Computed values

## RbTlC2O6 (R-3)
HSE06 results
lattice constant a: 5.058 Å
lattice parameter c: 20.17 Å

## Ni₂Zr₃Si₄(010) surface (C2/m, No. 12), 7.8 Å film
r2SCAN results
surface formation energy: 2.02 J/m²

## Co₂La₂Ge₂N(010) surface (C2/m, No. 12), 5.9 Å film
HSE06 results
workfunction: 3.65 eV

## TaTlSe₃ (Pnma, No. 62)
PBEsol results
average volume per atom: 25.0 Å³/atom

## NiCoSi(001) surface (Pnma, No. 62), 14.0 Å film
PBEsol results
workfunction: 4.76 eV

## GaAlTe₅ (Cmc2₁, No. 36)
rev-vdW-DF2 results
remark: doubtful: two programs disagree under rev-vdW-DF2
conduction-band effective mass: 0.24 m₀

## Ti3GaO (Cmcm), (110) surface, 5.9 Å film
r2SCAN results
density of electronic states g(E) within roughly 0.2 eV on either side of the Fermi level: 0.919 states/eV per atom

## Ga₇Te₁₀ (R32, No. 155), Bi-on-Te substitution (site 3 of 5), 1 in 20
r2SCAN results
lattice constant a: 14.71 Å
lattice parameter c: 18.03 Å
⟨d_NN⟩ (dopant site, 2-fold coordination): 2.726 Å
volume change per atom: 1.660 %

## FeW₂MoS₄ (P-1, No. 2)
HSE06 results
calculated bandgap energy: 0.73 eV

## Al₄Ga₃P₂As₅ (R3m, No. 160), neutral Al-on-Ga antisite (site 1 of 3), 56-atom cell, from the pure elements
r2SCAN results
ΔE_f: -0.36 eV

## AlRuZr₄C₂(11-20) surface (P-6m2, No. 187), 4.9 Å film
HSE06 results
workfunction: 3.21 eV

## TaSi₂ (tantalum disilicide) (P3₂12, No. 153), Mn-on-Ta substitution, 1 in 9
HISS results
density of electronic states g(E) within roughly 0.4 eV on either side of the Fermi level: 0.191 states/eV per atom

## MgSr₃O (Pm-3m, No. 221), F-on-O substitution, 1 in 8
r2SCAN results
density of electronic states g(E) within roughly 0.4 eV on either side of the Fermi level: 0.667 states/eV per atom

## GaHf₂N(11-20) surface (R3m, No. 160), 4.8 Å film
r2SCAN results
workfunction: 3.58 eV

## MoTaSe₄, 2D form
PBEsol results
conduction band minimum below the vacuum level: 5.21 eV

## CrAgSrSe₃ (P2₁/m, No. 11), Br-on-Se substitution (next to 3 Ag and 1 Cr), 8.33% Br
TASK results
M_tot per cell: 13 Bohr magnetons
largest on-site spin moment: 3.874 Bohr magnetons

## Cu₅Pd₄(010) surface (Immm, No. 71), 8.0 Å film
PBEsol results
calculated bandgap energy: 0.00 eV

## SnZn₈Sr₄GeSi₆ (I-42m, No. 121)
PBEsol results
formation enthalpy: -0.33 eV atom⁻¹

## Ag₆AuPd (P-6m2, No. 187), neutral Ag self-interstitial, 24-atom cell
PBEsol results
density of electronic states g(E) within roughly 0.4 eV on either side of the Fermi level: 0.276 states/eV per atom

## Zn₆AuPt₂(100) surface (C2/m, No. 12), 8.1 Å film
MACE-MPA-0 (machine-learned potential) results
surface formation energy: 1.17 J/m²

## CdGeO3 (C2/c), (001) surface, 5.3 Å film
PBEsol+D3(BJ) results
valence band maximum below the vacuum level: 6.12 eV

## AlYGeO₅ (Pbam, No. 55), F-on-O substitution (next to 2 Ge), 1 in 20
r²SCAN0 results
calculated largest gap near E_F: 4.315 eV
calculated E_LUMO − E_HOMO: 1.443 eV
M_tot per cell: 1 Bohr magnetons
largest on-site spin moment: 0.126 Bohr magnetons

## Pb₇S₂Se₂Te₃ (C2/m, No. 12), neutral vacancy on the Te sublattice (site 2 of 2), 42-atom cell, from the pure elements
vdW-DF-cx results
remark: doubtful: it includes the strain energy of another functional's geometry
ΔE_f: 2.31 eV

## Fe₂CaBa₃O₉ (P-3m1, No. 164), neutral vacancy on the Fe sublattice, 30-atom cell, from the pure elements
PBEsol results
ΔE_f: 9.93 eV

## CuAg₂Co₂, slab model of the (001) surface, about 11 Å thick (on the ordered crystal's own axes), with In for the outermost Ag
HSE06 results
density of electronic states g(E) within roughly 0.2 eV on either side of the Fermi level: 0.218 states/eV per atom
degree of spin polarisation around E_F: 2.44 %
largest on-site spin moment: 2.191 Bohr magnetons

## TbBa₂SbO₆(110) surface (Fm-3m, No. 225), 6.0 Å film
PBEsol results
mean nearest-neighbour (NN) spacing: 2.114 Å
separation of the film's two opposite outermost atomic planes: 5.032 Å
minimum nearest-neighbour distance: 1.909 Å

## Al₄GaP₂As₃ (Imm2, No. 44)
PBEsol results
calculated bandgap energy: 1.30 eV

## CdS (cadmium sulfide) (P4₂/mnm, No. 136), (100) face, 10.6 Å film
HISS results
calculated direct band gap: 2.933 eV
expt.: bulk CdS (P63mc): band gap 2.42 eV (bulk)

## In₃Cs₂ (I4/mmm, No. 139)
PBEsol results
polycrystalline shear modulus in the Voigt-Reuss-Hill approximation: 10.98 GPa
polycrystalline Young's modulus (Hill): 27.51 GPa
elastic constant C11: 47.76 GPa
elastic constant C12: 9.48 GPa
elastic constant C13: 6.63 GPa
elastic constant C33: 30.62 GPa

## BaMgF₄ (barium magnesium fluoride) (Cmc2₁, No. 36), (010) face, 7.3 Å film
HSE06 results
mean nearest-neighbour (NN) spacing: 2.075 Å
separation of the film's two opposite outermost atomic planes: 5.521 Å
minimum nearest-neighbour distance: 1.924 Å

## Na2Cd2AsP (P-4m2)
LDA results
average volume per atom: 21.2 Å³/atom

## Ga₃InP₃Sb (P3m1, No. 156)
PBEsol results
formation enthalpy: -0.22 eV atom⁻¹